TiS [P63/mmc] (+4.5% shear strain between [11-20] and [1-100]) was studied in DFT-LDA (remark: without LO-TO splitting), where its ω_max(Γ) equals 371 cm-1. tetragonal Li₂RaGeSe₄ [I4̄2m] (under biaxial strain of -0.8% in the (001) plane) was studied in r2SCAN meta-GGA (remark: without LO-TO splitting), where its ω_max(Γ) equals 298 cm-1. Within DFT (PBEsol), tetragonal Hf₄SnPbAs₆ [I4̄2m] (remark: without LO-TO splitting) is found to have an ω_max(Γ) of 239 cm-1. orthorhombic Nb₅Cr [Cmmm] (at 5 GPa) was studied in DFT (PBEsol) (remark: without LO-TO splitting), where its ω_max(Γ) equals 257 cm-1. Within SevenNet-0 (machine-learned potential), hexagonal NbS [P6̄m2] (under biaxial strain of -2% in the (101̄0) plane) (remark: without LO-TO splitting) is found to have an ω_max(Γ) of 292 cm-1. tetragonal Be₂CdHgSe₄ [I4̄] was studied in r2SCAN meta-GGA (remark: without LO-TO splitting), where its ω_max(Γ) equals 487 cm-1. Within MACE-MPA-0 (machine-learned potential), SrLuO4 [Cm] (remark: without LO-TO splitting) is found to have an ω_max(Γ) of 857 cm-1. spinel MnV₂O₄ was studied in r2SCAN meta-GGA (remark: not the ground state; doubtful: the run may have ended in a false, metastable or unconverged electronic or spin state; without LO-TO splitting), where its ω_max(Γ) equals 654 cm-1.